At the RPBE//rev-vdW-DF2 level, the surface reaction Ru(CH₃C(O)CHC(CH₂)O)_ads → Ru_ads + CH₃C(O)CHC(CH₂)O_ads on Ru(101̄5) (remark: no saddle, and the path may rise further) shows a forward barrier on the proposed reaction coordinate, measured from the adsorbed reactant of 0.95 eV. According to rev-vdW-DF2, the surface reaction SiHF₃_ads → SiF₃_ads + H_ads on single-crystal Mo(110) (remark: this method missed its lab check; it probably has a faster way to split; no saddle, as the path falls straight to the products) has a forward barrier on the proposed reaction coordinate, measured from the adsorbed reactant of 0.00 eV and an apparent barrier along the proposed path, referenced to the gas-phase reactant of -0.22 eV.